a 2-atom Mg cluster on bare RuO2(110), lowest form found, unreacted with the surface by RPBE (remark: the same calculation in r2SCAN+rVV10 missed its lab check; the slab's magnetism may be an artefact) → −E_form per atom of the adsorbed cluster, relative to isolated adatoms (positive = stable) 0.05 eV, detachment energy of one atom to an isolated adatom 0.10 eV, energy per atom relative to the bulk metal -1.23 eV, E_b = (E_slab + n E_atom − E_cluster/slab)/n 2.57 eV
ligand substitution [Ce(H3SiO4)(H2O)7]²⁺ + H3SiO4⁻ ⇄ [Ce(H3SiO4)2(H2O)6]⁺ + H2O in aqueous medium, ligand, in any protonation state: silicate by r²SCAN-D4/SMD//B3LYP-D4 with 12 explicit outer waters (remark: the same calculation in ωB97M-V/SMD missed its lab check; the method's mean absolute error on like measurements is 2.9 log units; Ce's f orbital was held fixed, which can move it by several kJ/mol) → log K for binding at 25 °C 3.3
reconstructed, unterminated β-Si3N4(0001) slab, one impact of a neutral 25 eV O atom, incident along the normal, on a line that passes 1.78 Å from N 0.8 Å below the top and 0.46 Å from Si 1.9 Å below the top, slab at 0 K by r²SCAN (remark: not checked against measurements; one trajectory, not a mean) → ΔE_lasting = E(relaxed slab with O) + E(whatever left it, at rest) − E(untouched slab) − E(free O) -4.31 eV
Cu(Me-amd) + Cl → Cu(CH3NC(CH3)NCH2) + HCl in the gas phase, Me-amd: N,N'-dimethylacetamidinate by ωB97M-V//ωB97X-D3(BJ) (remark: this method missed its lab check on activation energies; the saddle lies below the separated products) → enthalpy of the doublet transition state relative to the separated reactants at 298 K -133.7 kJ/mol
adsorbate-free 4H-SiC(11-20) surface, surface Si atom (bonded to 3 C, and to Cl of the adsorbate; 0.1 Å below the adsorbate-free surface's top heavy atom) beside intact adsorbed SiMe3Cl, coverage 0.93 per nm² by r²SCAN ΔSCF on r²SCAN+rVV10 geometries (remark: its lab check passed, but had no case like this; at best metastable, as a reacted form is lower) → BE(Si 2p3/2) relative to E_vac of the surface prior to adsorption (single-line experimental calibration) 105.88 eV, Si 2p3/2 binding energy shift relative to the substrate peak 0.35 eV, Si 2p3/2 BE shift from the substrate line (initial-state part only) 0.26 eV, ΔBE_final(Si 2p3/2) vs. substrate peak 0.09 eV
amorphous Ga-Zn oxide (Ga:Zn = 5:1), Ga atom (bonded to 4 O; 2.72 Å from the defect) at interstitial H (charge -1; as a hydroxyl; nearest metals Ga at 2.5 Å, Zn at 2.5 Å, Ga at 2.6 Å, Ga at 2.7 Å and Ga at 2.9 Å) by LAK on r²SCAN geometries (remark: such values missed their lab check; a learned potential made the glass; metals trap two of the electrons) → quadrupole interaction constant C_Q of the ⁷¹Ga nucleus -16.9 MHz
monoclinic ZrO2 in No. 14, C incorporated on the O sublattice adjacent to C incorporated on the O sublattice (CO–CO), charge -1, spin 1/2, on the O site with 4 Zr at a mean 2.21 Å and the O site with 3 Zr at a mean 2.09 Å, about C1 symmetry, nucleus: C with 1 C at 1.44 Å and 4 Zr at 2.14 to 2.41 Å, part of the defect, 1.44 Å from the atom with the most spin by HSE (remark: this charge is never the stable one) → carbon-13 contact hyperfine coupling -5.36 MHz, dipolar ¹³C hyperfine coupling constant T (A∥ = a_iso + 2T) 15.2 MHz, N↑ − N↓ in the atom's Voronoi cell 0.190 electrons, s-projected spin magnetization within the atom's PAW sphere 0.002 electrons, p-orbital spin population in the atom's PAW sphere 0.073 electrons
amorphous In-Ga-Zn-O (In:Ga:Zn = 10:1:1), O atom (bonded to 4 In; 3.29 Å from the defect) at an O vacancy with one H 3.6 Å away (charge -1; as H on metal; the missing O was bonded to 3 In and 1 Zn; the metals nearest to the vacant site are In at 1.7 Å, In at 2.0 Å, In at 2.3 Å, In at 3.5 Å and In at 3.9 Å) by HSE06 on r²SCAN geometries (remark: such values missed their lab check; a learned potential made the glass; it may ionize in a larger cell; metals trap two of the electrons, and in HSE06 such forms are almost never as stable as charge +1) → ¹⁷O quadrupolar coupling constant C_Q -2.57 MHz
cubic diamond (C), substitutional B dopant adjacent to a substitutional Be dopant (BC–BeC), in its lowest form at each charge by DD-r²SCAN → trap level E_t − E_v (0/-1) 0.82 eV, pressure coefficient of ε(0/-1) − E_V -2 meV/GPa, pressure derivative of the (0/-1) level depth below the conduction-band minimum 7 meV/GPa
reaction AlH(Cp)* → AlH* + (Cp)* on Al-terminated Ni2Al3(10-11) by rev-vdW-DF2 (remark: this method puts whole depositions too far uphill) → ΔE_rxn (species adsorbed separately) -0.61 eV
bixbyite In2O3, interstitial N atom (N_i), charge +2, spin 1/2, about C1 symmetry, nucleus: In with 5 O at 2.09 to 2.23 Å and 1 N at 2.29 Å, 2.29 Å from the atom with the most spin by HSE (remark: the isotropic part lacks core polarization) → principal ¹¹⁵In hyperfine coupling constant of smallest magnitude 24.0 MHz, intermediate-magnitude principal value of the ¹¹⁵In hyperfine tensor 24.8 MHz, A(¹¹⁵In) principal value (largest in magnitude) 32.6 MHz
amorphous Si40O70 (SiOₓ, x = 1.75), reaction Si-Si + HCl → Si-Cl + H-Si of one molecule with one Si-Si bond, at one 2.35 Å bond picked for a low transition state, with the attacked Si bonded to 3 O and 1 Si, and the leaving Si to 3 O and 1 Si at angles of 105°, 112° and 116° to the bond by PBE0-D3(BJ) on r²SCAN+rVV10 geometries (remark: the same calculation in r2SCAN+rVV10 missed its lab check on reaction energies; the glass is a bond-switching model) → reaction energy relative to the gas-phase molecule and the pristine glass (negative = exothermic) -0.33 eV